Computed values

gas-phase reaction SiMe3(NHiPr) → SiMe3(NH2) + propene | ωB97M-V//PBE0-D3(BJ) (remark: not checked against measurements) | enthalpy change of the reaction at 298 K: 66.5 kJ mol⁻¹ | ΔG_r at 298 K and 1 bar: 14 kJ mol⁻¹ | ΔG_r at 500 K and 1 bar: -24 kJ mol⁻¹ | ΔG_r at 700 K and 1 bar: -62 kJ mol⁻¹
gas-phase reaction SiH3N(CH3)2 → SiH2N(CH3)2 + H | r2SCAN+rVV10//PBE0-D3(BJ) (remark: not checked against measurements) | molar reaction enthalpy at 298 K: 351.1 kJ mol⁻¹
the gas-phase ligand exchange WCl5 + Zn(C2H5)2 → W(C2H5)Cl4 + Zn(C2H5)Cl | PW6B95-D3(BJ)//ωB97X-D3(BJ) (remark: not checked against measurements; strong spin-orbit coupling is left out) | ΔH of reaction at 298 K: -83.9 kJ mol⁻¹
gas-phase reaction SiI2(CH3)2 → SiI2CH3 + CH3 | rev-vdW-DF2//PBE0-D3(BJ) (remark: not checked against measurements) | molar reaction enthalpy at 298 K: 346.1 kJ mol⁻¹